Computed values

Calculations on a-Si0.61Ti0.18P0.14Zr0.07O2.07 with r2SCAN+rVV10 (remark: a learned potential made the glass) yield a harmonic heat capacity (100 K) of 0.255 J/(g K), a harmonic heat capacity (150 K) of 0.394 J/(g K), a harmonic heat capacity (200 K) of 0.509 J/(g K), a harmonic heat capacity (250 K) of 0.604 J/(g K), a harmonic heat capacity (300 K) of 0.683 J/(g K) and a harmonic heat capacity (400 K) of 0.800 J/(g K). Calculations on a-Zn0.8Al0.15In0.05O1.1 with r2SCAN+rVV10 (remark: a learned potential made the glass) yield a harmonic heat capacity (100 K) of 0.236 J/(g K), a harmonic heat capacity (150 K) of 0.336 J/(g K), a harmonic heat capacity (200 K) of 0.413 J/(g K), a harmonic heat capacity (250 K) of 0.470 J/(g K), a harmonic heat capacity (300 K) of 0.511 J/(g K) and a harmonic heat capacity (400 K) of 0.563 J/(g K). With r2SCAN+rVV10, we obtain for a-In0.19Ge0.13Se0.68 (remark: a learned potential made the glass) a harmonic heat capacity (100 K) of 0.208 J/(g K), a harmonic heat capacity (150 K) of 0.246 J/(g K), a harmonic heat capacity (200 K) of 0.264 J/(g K), a harmonic heat capacity (250 K) of 0.274 J/(g K), a harmonic heat capacity (300 K) of 0.280 J/(g K) and a harmonic heat capacity (400 K) of 0.286 J/(g K). Calculations on a-Ta0.71Ti0.17Ge0.12O2.355 with r2SCAN+rVV10 (remark: a learned potential made the glass) yield a harmonic heat capacity (500 K) of 0.400 J/(g K) and a harmonic heat capacity (600 K) of 0.415 J/(g K). Calculations on a-In0.48Ga0.32Sn0.2O1.6 with r2SCAN+rVV10 (remark: a learned potential made the glass) yield a harmonic heat capacity (500 K) of 0.460 J/(g K) and a harmonic heat capacity (600 K) of 0.474 J/(g K). Calculations on a-SiAlOxNy (Si:Al = 88:12, O:N = 34:66) with r2SCAN+rVV10 (remark: a learned potential made the glass) yield a harmonic heat capacity (500 K) of 0.963 J/(g K) and a harmonic heat capacity (600 K) of 1.03 J/(g K). Calculations on a-Ge0.21Te0.35S0.44 with r2SCAN+rVV10 (remark: a learned potential made the glass; the alloy has partly unmixed) yield a harmonic heat capacity (100 K) of 0.210 J/(g K), a harmonic heat capacity (150 K) of 0.255 J/(g K), a harmonic heat capacity (200 K) of 0.282 J/(g K), a harmonic heat capacity (250 K) of 0.299 J/(g K), a harmonic heat capacity (300 K) of 0.309 J/(g K) and a harmonic heat capacity (400 K) of 0.320 J/(g K). Calculations on amorphous Co0.41Al0.2Fe0.15B0.24 alloy with r²SCAN (remark: a learned potential made the glass) yield a harmonic heat capacity (100 K) of 0.233 J/(g K), a harmonic heat capacity (150 K) of 0.347 J/(g K), a harmonic heat capacity (200 K) of 0.423 J/(g K), a harmonic heat capacity (250 K) of 0.472 J/(g K), a harmonic heat capacity (300 K) of 0.506 J/(g K) and a harmonic heat capacity (400 K) of 0.546 J/(g K).